Simulation summary

Crystal; System; Method; Remark; Principal ⁹¹Zr hyperfine value (smallest in size) [MHz]; Principal ⁹¹Zr hyperfine value (middle in size) [MHz]; Principal ⁹¹Zr hyperfine value (largest in size) [MHz]
m-zirconia; Ta replacing Zr paired with an O vacancy (Ta_{Zr}–V_{O}), charge 0, spin 1/2, on the O site with 4 Zr at a mean 2.21 Å, about C1 symmetry, nucleus: Zr with 6 O at 2.08 to 2.22 Å, 3.34 Å from the atom with the most spin; HSE06; "hardly checked against measurements for such a metal; the isotropic part is numerically unsure by about 3 MHz; the isotropic part lacks core polarization"; 9.75; 15.5; 19.3